DFT results

[PBEsol on HSE06 geometries] alpha-alumina (R-3c, no. 167), Ge substitutional on Al, charge -2, spin 1/2, about C3 symmetry, nucleus: Al with 6 O at 1.78 to 2.00 Å, 4.04 Å from the atom with the most spin, mean of 3 alike (remark: this charge is never the stable one; the isotropic part lacks core polarization): ²⁷Al Fermi contact coupling A_iso = 2.88 MHz, axial part b of the aluminum-27 hyperfine interaction (A∥ = A_iso + 2b) = 0.38 MHz
[DD-PBE0 on HSE06 geometries] wurtzite aluminum nitride (P63mc, no. 186), O substitutional on N, charge 0, spin 1/2, about Cs symmetry, nucleus: Al with 4 N at 1.89 to 1.92 Å, 2.95 Å from the atom with the most spin (remark: this charge is never the stable one; the isotropic part lacks core polarization): ²⁷Al Fermi contact coupling A_iso = -9.65 MHz, axial part b of the aluminum-27 hyperfine interaction (A∥ = A_iso + 2b) = 3.09 MHz